Calculated properties

| compound | case | functional | remark | log10 of net reaction events per site per second at 150 °C, disregarding competing reactions | log10 of net reaction events per site per second at 250 °C, disregarding competing reactions | log10 of net reaction events per site per second at 350 °C, disregarding competing reactions |
|---|---|---|---|---|---|---|
| methylated amorphous SiO2 with 2.8 Si-CH3/nm² and 1.4 OH/nm² (model of SiOCH) | reaction C-H* + RuO4 → C-(RuO4·H)* at a full inhibitor layer of HCOOH (bound by HCOOH + OH* → CHO2* + H2O; 1.4 per nm²), less one molecule per cell,, 10 Pa gas pressure, 1.45 nm² cell | transition-state theory on rev-vdW-DF2//r2SCAN+rVV10 | not checked against measurements; one patch of a glass that a learned potential made; the product can fall back, so it assumes a further step that takes 1 s; the slab may have a lower form; with estimated vibrations | -9.4 | -8.1 | -8.7 |
| amorphous Si3N4 with 4.3 NH2 and 4.3 NH per nm² | reaction Ru(tmm)(CO)3 → Ru(tmm)(CO)2* + CO (Ru(tmm)(CO)3 = tricarbonyl(trimethylenemethane)ruthenium) at a full inhibitor layer of trichloro(propyl)silane (bound by Si(nPr)Cl3 + H* → SiC3H7Cl2* + HCl; 2.6 per nm²), less one molecule per cell,, 1.16 nm² cell, gas at 10 Pa | transition-state theory on r2SCAN+rVV10 | not checked against measurements; an unconfirmed saddle; its edge-sharing tetrahedra may be unusually reactive; one patch of a glass that a learned potential made; the slab has a lower form; with estimated vibrations | -19.5 | -15.8 | -13.3 |
| clean W(110) surface | reaction HfCp(NMe2)3 → C11H22HfN3* + H* (by C-H scission; HfCp(NMe2)3 = (cyclopentadienyl)tris(dimethylamido)hafnium) at a full inhibitor layer of 1,2,4-triazole (bound by triazole → C2H3N3*; 2.7 per nm²), 10 Pa gas pressure, 1.48 nm² cell | transition-state theory on r2SCAN+rVV10 | not checked against measurements; a product has no bond to the surface, and might desorb; assumes that the H is carried off; with estimated vibrations | -1.1 | -2.3 | -3.0 |
| clean Ru(0001) surface | reaction Ru(dmbd)(CO)3 → C9H9O3Ru* + H* (by C-H scission; Ru(dmbd)(CO)3 = tricarbonyl(2,3-dimethylbutadiene)ruthenium) at a full inhibitor layer of butanal (bound by butanal → C4H7O* + ½ H2; 3.8 per nm²), 10 Pa gas pressure, 1.57 nm² cell | transition-state theory on r2SCAN+rVV10 | not checked against measurements; a product has no bond to the surface, and might desorb; an unconfirmed saddle; assumes that the H is carried off; the inhibitors move aside, over an unknown barrier; with estimated vibrations | -14.6 | -12.4 | -10.8 |